Calculated properties

bilayer 1T-CdI2 with antiparallel AbC–CbA stacking order, bottom-up stacking notation, uppercase anions / r²SCAN+rVV10 (remark: not checked against measurements) / total energy relative to the AbC AcB stacking 73.08 meV per unit cell / interlayer separation measured between the facing planes of atoms 4.230 Å
zinc-blende gallium arsenide, pair made of an As-site vacancy and an interstitial H atom (V_As–H_i), spin state with total moment 1 μB for defect charge -1 and 0 μB for defect charge -2 / DFT-r2SCAN (remark: one charge is never the lowest (negative U); the same atoms are lower as another defect) / generalized coordinate change ΔQ, charge states -1/-2 13.03 amu^½ Å / largest single-atom relaxation between charge states -1 and -2 1.25 Å
amorphous In-Ga-Zn oxide (In:Ga:Zn = 3:1:1), Ga atom (bonded to 4 O; 3.13 Å from the defect) at interstitial H (charge -1; as a hydroxyl; nearest metals Ga at 2.4 Å, Zn at 2.5 Å, In at 2.6 Å, In at 2.8 Å and In at 2.9 Å) / HSE06 on r²SCAN geometries (remark: such values missed their lab check; a learned potential made the glass; it may ionize in a larger cell; metals trap two of the electrons, and in HSE06 such forms are almost never as stable as charge +1; includes a lasting rearrangement of the glass) / nuclear quadrupole coupling constant C_Q of ⁷¹Ga -12.8 MHz
amorphous oxide with a metal composition of In:Ga:Zn = 4:2:3, 9 non-hydroxyl O atoms (those within 4 Å of the defect) at interstitial H (charge -1; as a hydroxyl; nearest metals Zn at 2.4 Å, In at 2.7 Å, In at 2.8 Å, In at 2.8 Å and Ga at 3.4 Å) / DFT-r2SCAN (remark: not checked against measurements; a learned potential made the glass; it may ionize in a larger cell; metals trap two of the electrons, and in HSE06 such forms are almost never as stable as charge +1; includes a lasting rearrangement of the glass; without the cell's charged background, about 0.2 eV higher per unit of positive charge) / average defect-induced change in the initial-state O 1s binding energy of the same atoms 0.04 eV
I adsorbed on clean Rh(111), coverage 8.0 nm⁻², 0.75 nm² supercell / rev-vdW-DF2//r²SCAN+rVV10 (remark: r2SCAN+rVV10 missed its lab check on level shifts; r2SCAN+rVV10's magnetism here may be an artefact) / work function (WF) 4.47 eV / work function change upon surface modification -0.98 eV
monoclinic hafnium oxide (No. 14), pair made of Sc substituting for Hf and an O-site vacancy (ScHf–VO), at the O site with 4 Hf neighbors (average distance 2.20 Å), spin moment 0 μB in the -1 charge state and 1 μB in the -2 charge state / DFT-HSE06 (remark: the pair isn't bound at some charges; the host also self-traps holes; such energies were too low in their lab check) / vertical photoluminescence energy for hole capture at charge -2 4.83 eV
4H-silicon carbide, pair made of vanadium substituting for Si and interstitial C, 4H, q = +2, Cs symmetry / DFT-r2SCAN (remark: further local modes may be missing) / mean C–C distance (defect C to 2 neighbours) 1.453 Å / total spin magnetic moment 1 μB
SiHCl2 on the Co/Si-terminated (100) surface of CoSi at an initial Cl coverage of 8.5 atoms nm⁻², supercell area of 1.17 nm² / rev-vdW-DF2 (remark: the surface itself rearranges) / sum of net atomic Bader charges over the adsorbate 0.03 e